Within PBEsol ΔSCF on r2SCAN+rVV10 geometries, a surface O atom (bonded to 2 Hf, and to In of the adsorbate; level with the adsorbate-free surface's top heavy atom) beside intact adsorbed InMe3 on bare m-HfO₂(001) surface (coverage 0.95 per nm²) (remark: its lab check passed, but had no case like this; the surface is metastable, as it has a lower form) is found to have an O 1s BE (vs. E_vac of the adsorbate-free surface, one-point calibration to experiment) of 535.64 eV and a ΔE_B(O 1s) relative to the substrate line of -0.54 eV.
A Cl atom (bonded to 2 Ga of the surface; one of 2 alike) of reacted SiCl4 (split into Cl2Si (on O) and 2 × Cl (on Ga)) on bare β-Ga2O3(010) (coverage 0.73 per nm²) was studied in r2SCAN+rVV10 (remark: the surface is metastable, as it has a lower form; other products may be lower), where its length of the shortest bond from chlorine to surface gallium equals 2.28 Å, its longest adsorbate–surface Cl–Ga bond equals 2.40 Å and its height above the topmost non-hydrogen atom of the adsorbate-free surface equals 1.6 Å.
Within PBEsol, the band of the O-H stretch of hydrogen-bonded OH bonded to Si (the 2nd highest in wavenumber of 3 such; one mode per cell) at the reacting site after the step O-H* + SiMe3(OMe) → O-SiMe2(OMe)* + CH4 on a-SiO₂ with 4.1 surface OH sites per nm² (1.5 nm² cell) (remark: not checked against measurements; one small patch, and a learned potential made the glass; the product may have lower forms) is found to have an infrared intensity per cell for polarization perpendicular to the surface of 1.5 km/mol.
Within r2SCAN+rVV10, the band of the antisymmetric C-H stretch of CH3 bonded to In (2 modes per cell) at the reacting site after the step InMe3 → InMe2* + Me* on clean Mo(110) (1.1 nm² cell) (remark: not checked against measurements; the product may have lower forms) is found to have an infrared intensity per cell for polarization perpendicular to the surface of 0.4 km/mol.
Within optB88-vdW//rev-vdW-DF2, I abstraction from CH₃CH₂I* forming C₂H₅* and I* on Ru(0001) functionalized with 2.5 acac per nm² (1.59 nm² cell, acac: acetylacetonate) (remark: not checked against measurements) is found to have a reaction energy relative to isolated adsorbed species, without coadsorbate interactions of -1.07 eV.
A Zn atom (bonded to 4 O and 1 H; to 4 O without the defect; 1.97 Å from the defect) at an O vacancy holding one H (charge +1; as H on metal; the missing O was bonded to 2 Ga and 1 Zn; nearest metals Ga at 1.8 Å, Zn at 2.0 Å, Ga at 2.8 Å, Zn at 3.3 Å and Ga at 3.5 Å) in a-InGaZnO (In:Ga:Zn = 1:3:2) was studied in r²SCAN (remark: not checked against measurements; a learned potential made the glass; includes a lasting rearrangement of the glass; without the cell's charged background, about 0.2 eV higher per unit of positive charge; with the core hole its sign may differ), where its initial-state chemical shift of the Zn 1s binding energy from its mean in the defect-free film equals 0.56 eV and its initial-state chemical shift of the Zn 1s XPS binding energy from the same atom's defect-free value equals 0.31 eV.